isolated neutral Be–Tl diatomic system, spin treatment: unrestricted, state: lowest found | scalar-relativistic ωB97M-V (remark: unlike r2SCAN's) | difference between the numbers of majority- and minority-spin electrons at 1.8 Å 1
isolated neutral Sc–Pt diatomic system, spin treatment: unrestricted, state: lowest found | scalar-relativistic r2SCAN | difference between the numbers of majority- and minority-spin electrons at 1.3 Å 1 | difference between the numbers of majority- and minority-spin electrons at 1.4 Å 1 | difference between the numbers of majority- and minority-spin electrons at 1.5 Å 1 | difference between the numbers of majority- and minority-spin electrons at 1.6 Å 1 | difference between the numbers of majority- and minority-spin electrons at 1.8 Å 1 | difference between the numbers of majority- and minority-spin electrons at 2 Å 1
isolated neutral Mg–Au diatomic system, spin treatment: unrestricted, state: lowest found | scalar-relativistic r2SCAN | difference between the numbers of majority- and minority-spin electrons at 1.2 Å 1 | difference between the numbers of majority- and minority-spin electrons at 1.3 Å 1 | difference between the numbers of majority- and minority-spin electrons at 1.4 Å 1 | difference between the numbers of majority- and minority-spin electrons at 1.5 Å 1 | difference between the numbers of majority- and minority-spin electrons at 1.6 Å 1 | difference between the numbers of majority- and minority-spin electrons at 1.8 Å 1
isolated neutral Ga–Cd diatomic system, spin treatment: unrestricted, state: lowest found | scalar-relativistic r2SCAN | difference between the numbers of majority- and minority-spin electrons at 1.3 Å 3 | difference between the numbers of majority- and minority-spin electrons at 1.4 Å 3 | difference between the numbers of majority- and minority-spin electrons at 1.5 Å 1 | difference between the numbers of majority- and minority-spin electrons at 1.6 Å 1 | difference between the numbers of majority- and minority-spin electrons at 1.8 Å 1 | difference between the numbers of majority- and minority-spin electrons at 2 Å 1
isolated neutral H–Ca diatomic system, spin treatment: unrestricted, state: lowest found | scalar-relativistic r2SCAN | difference between the numbers of majority- and minority-spin electrons at 0.125 Å 3 | difference between the numbers of majority- and minority-spin electrons at 0.15 Å 1 | difference between the numbers of majority- and minority-spin electrons at 0.2 Å 1 | difference between the numbers of majority- and minority-spin electrons at 0.25 Å 1 | difference between the numbers of majority- and minority-spin electrons at 0.3 Å 1 | difference between the numbers of majority- and minority-spin electrons at 0.35 Å 1
an isolated pair of neutral Ti and Ge atoms, lowest electronic state found, spin-unrestricted | scalar-relativistic r2SCAN | difference between the numbers of majority- and minority-spin electrons at 1.3 Å 2 | difference between the numbers of majority- and minority-spin electrons at 1.4 Å 2 | difference between the numbers of majority- and minority-spin electrons at 1.5 Å 2 | difference between the numbers of majority- and minority-spin electrons at 1.6 Å 2 | difference between the numbers of majority- and minority-spin electrons at 1.8 Å 2 | difference between the numbers of majority- and minority-spin electrons at 2 Å 4
isolated neutral V–In diatomic system, spin treatment: unrestricted, state: lowest found | scalar-relativistic r2SCAN | difference between the numbers of majority- and minority-spin electrons at 0.6 Å 2 | difference between the numbers of majority- and minority-spin electrons at 0.7 Å 2 | difference between the numbers of majority- and minority-spin electrons at 0.8 Å 2 | difference between the numbers of majority- and minority-spin electrons at 0.9 Å 2 | difference between the numbers of majority- and minority-spin electrons at 1 Å 2 | difference between the numbers of majority- and minority-spin electrons at 1.1 Å 4
isolated neutral Ge–In diatomic system, spin treatment: unrestricted, state: lowest found | scalar-relativistic r2SCAN | difference between the numbers of majority- and minority-spin electrons at 0.3 Å 1 | difference between the numbers of majority- and minority-spin electrons at 0.4 Å 1 | difference between the numbers of majority- and minority-spin electrons at 0.5 Å 1 | difference between the numbers of majority- and minority-spin electrons at 0.6 Å 1 | difference between the numbers of majority- and minority-spin electrons at 0.7 Å 1 | difference between the numbers of majority- and minority-spin electrons at 0.8 Å 1
isolated neutral Pt–Bi diatomic system, spin treatment: unrestricted, state: lowest found | scalar-relativistic Hartree-Fock (remark: unlike r2SCAN's) | difference between the numbers of majority- and minority-spin electrons at 1.5 Å 3 | difference between the numbers of majority- and minority-spin electrons at 1.6 Å 3 | difference between the numbers of majority- and minority-spin electrons at 2.2 Å 3 | difference between the numbers of majority- and minority-spin electrons at 2.4 Å 3
isolated neutral C–Ne diatomic system, spin treatment: unrestricted, state: lowest found | scalar-relativistic r2SCAN | difference between the numbers of majority- and minority-spin electrons at 1.4 Å 2 | difference between the numbers of majority- and minority-spin electrons at 1.5 Å 2 | difference between the numbers of majority- and minority-spin electrons at 1.6 Å 2 | difference between the numbers of majority- and minority-spin electrons at 1.8 Å 2 | difference between the numbers of majority- and minority-spin electrons at 2 Å 2 | difference between the numbers of majority- and minority-spin electrons at 2.2 Å 2
an isolated pair of neutral O and Cd atoms, lowest electronic state found, spin-unrestricted | scalar-relativistic r2SCAN | difference between the numbers of majority- and minority-spin electrons at 1.8 Å 0.00 | difference between the numbers of majority- and minority-spin electrons at 2 Å 2
isolated neutral Si–Te diatomic system, spin treatment: unrestricted, state: lowest found | scalar-relativistic r2SCAN | difference between the numbers of majority- and minority-spin electrons at 1.3 Å 0.00 | difference between the numbers of majority- and minority-spin electrons at 1.4 Å 0.00 | difference between the numbers of majority- and minority-spin electrons at 1.5 Å 0.00 | difference between the numbers of majority- and minority-spin electrons at 1.6 Å 0.00 | difference between the numbers of majority- and minority-spin electrons at 1.8 Å 0.00 | difference between the numbers of majority- and minority-spin electrons at 2 Å 0.00
an isolated pair of neutral Ni and Hf atoms, lowest electronic state found, spin-unrestricted | scalar-relativistic LDA (remark: unlike r2SCAN's) | difference between the numbers of majority- and minority-spin electrons at 1.6 Å 0.00 | difference between the numbers of majority- and minority-spin electrons at 1.8 Å 0.00
isolated neutral Br–Rh diatomic system, spin treatment: unrestricted, state: lowest found | scalar-relativistic Hartree-Fock (remark: the basis may hold a barely bound electron too tightly; unlike r2SCAN's) | difference between the numbers of majority- and minority-spin electrons at 0.35 Å 2 | difference between the numbers of majority- and minority-spin electrons at 0.4 Å 0.00
isolated neutral Cr–Tl diatomic system, spin treatment: unrestricted, state: lowest found | scalar-relativistic r2SCAN (remark: spin-contaminated, so the true ground state's may differ) | difference between the numbers of majority- and minority-spin electrons at 1.4 Å 3 | difference between the numbers of majority- and minority-spin electrons at 1.5 Å 3 | difference between the numbers of majority- and minority-spin electrons at 1.6 Å 5 | difference between the numbers of majority- and minority-spin electrons at 1.8 Å 5 | difference between the numbers of majority- and minority-spin electrons at 2 Å 5 | difference between the numbers of majority- and minority-spin electrons at 2.2 Å 5
isolated neutral Ga–Xe diatomic system, spin treatment: unrestricted, state: lowest found | scalar-relativistic LDA (remark: unlike r2SCAN's) | difference between the numbers of majority- and minority-spin electrons at 0.7 Å 1
isolated neutral As–Au diatomic system, spin treatment: unrestricted, state: lowest found | scalar-relativistic r2SCAN | difference between the numbers of majority- and minority-spin electrons at 0.8 Å 0.00 | difference between the numbers of majority- and minority-spin electrons at 0.9 Å 0.00 | difference between the numbers of majority- and minority-spin electrons at 1 Å 2 | difference between the numbers of majority- and minority-spin electrons at 1.1 Å 2 | difference between the numbers of majority- and minority-spin electrons at 1.2 Å 2 | difference between the numbers of majority- and minority-spin electrons at 1.3 Å 2
isolated neutral Sb–Ir diatomic system, spin treatment: unrestricted, state: lowest found | scalar-relativistic r2SCAN | difference between the numbers of majority- and minority-spin electrons at 1.6 Å 0.00 | difference between the numbers of majority- and minority-spin electrons at 1.8 Å 0.00 | difference between the numbers of majority- and minority-spin electrons at 2 Å 0.00 | difference between the numbers of majority- and minority-spin electrons at 2.2 Å 0.00
an isolated pair of neutral Cl and Nb atoms, lowest electronic state found, spin-unrestricted | scalar-relativistic MP2 (remark: unlike r2SCAN's) | difference between the numbers of majority- and minority-spin electrons at 0.9 Å 0.00 | difference between the numbers of majority- and minority-spin electrons at 1.1 Å 0.00 | difference between the numbers of majority- and minority-spin electrons at 1.4 Å 2 | difference between the numbers of majority- and minority-spin electrons at 1.5 Å 2
isolated neutral As–Bi diatomic system, spin treatment: unrestricted, state: lowest found | scalar-relativistic r2SCAN | difference between the numbers of majority- and minority-spin electrons at 1.5 Å 0.00 | difference between the numbers of majority- and minority-spin electrons at 1.6 Å 0.00 | difference between the numbers of majority- and minority-spin electrons at 1.8 Å 0.00 | difference between the numbers of majority- and minority-spin electrons at 2 Å 0.00 | difference between the numbers of majority- and minority-spin electrons at 2.2 Å 0.00
isolated neutral Be–K diatomic system, spin treatment: unrestricted, state: lowest found | scalar-relativistic r2SCAN | difference between the numbers of majority- and minority-spin electrons at 2.2 Å 1 | difference between the numbers of majority- and minority-spin electrons at 2.4 Å 1 | difference between the numbers of majority- and minority-spin electrons at 2.6 Å 1 | difference between the numbers of majority- and minority-spin electrons at 2.8 Å 1 | difference between the numbers of majority- and minority-spin electrons at 3 Å 1
isolated neutral Mg–Ga diatomic system, spin treatment: unrestricted, state: lowest found | scalar-relativistic MP2 (remark: unlike r2SCAN's) | difference between the numbers of majority- and minority-spin electrons at 0.7 Å 3
isolated neutral He–Fe diatomic system, spin treatment: unrestricted, state: lowest found | scalar-relativistic r2SCAN | difference between the numbers of majority- and minority-spin electrons at 0.25 Å 2 | difference between the numbers of majority- and minority-spin electrons at 0.3 Å 2 | difference between the numbers of majority- and minority-spin electrons at 0.35 Å 2 | difference between the numbers of majority- and minority-spin electrons at 0.4 Å 2 | difference between the numbers of majority- and minority-spin electrons at 0.45 Å 2 | difference between the numbers of majority- and minority-spin electrons at 0.5 Å 2
isolated neutral Ar–Zr diatomic system, spin treatment: unrestricted, state: lowest found | scalar-relativistic r2SCAN (remark: spin-contaminated, so the true ground state's may differ) | difference between the numbers of majority- and minority-spin electrons at 1.8 Å 2 | difference between the numbers of majority- and minority-spin electrons at 2 Å 2